{"compound": "FeNi5B6", "space_group": "Amm2", "system": "neutral Fe-on-Ni antisite (site 2 of 3), 36-atom cell", "method": "r2SCAN+rVV10", "density of states within about 0.4 eV of the Fermi level [states/eV per atom]": 0.308, "spin polarisation near the Fermi level [%]": -7.23, "net spin moment of the cell [μB]": 6.54, "largest spin moment on one atom [μB]": 1.699}
{"compound": "FeSi-type RuGe", "system": "substitutional chlorine on the germanium site (ClGe), 12.5% Cl doping", "method": "DFT-HSE06", "calculated gap between filled and empty levels [eV]": 0.000, "net spin moment of the cell [μB]": 1, "largest spin moment on one atom [μB]": 0.256}
{"compound": "Zr2Nb2C3", "space_group": "C2/m", "method": "DFT-r2SCAN", "volume [Å³ per atom]": 13.8}
{"compound": "In2GaAs2Sb", "space_group": "P-3m1", "system": "(10-10) slab, film thickness 3.4 Å", "method": "DFT-PBEsol", "density of states within about 0.2 eV of the Fermi level [states/eV per atom]": 0.681}
{"compound": "MgCd2Zn2Se5", "space_group": "R3m", "system": "neutral cadmium vacancy (VCd) (site 1 of 2), vs. pure elements, 40 atoms/cell", "method": "DFT (LDA)", "remark": "doubtful: it includes the strain energy of another functional's geometry", "defect formation energy [eV]": 3.29}
{"compound": "RhSn2", "space_group": "I4/mcm", "system": "(101) slab, film thickness 8.5 Å", "method": "BEEF-vdW", "remark": "doubtful", "density of states within about 0.2 eV of the Fermi level [states/eV per atom]": 0.565}
{"compound": "Nb4MoGe3", "space_group": "I4/mcm", "system": "(101) slab, film thickness 11.3 Å", "method": "DFT-HSE06", "remark": "doubtful: it includes the strain energy of another functional's geometry", "surface energy [J/m²]": 2.05}
{"compound": "Sc3FeC4", "space_group": "Immm", "method": "DFT-HSE06", "net moment [μB per atom]": 0.29}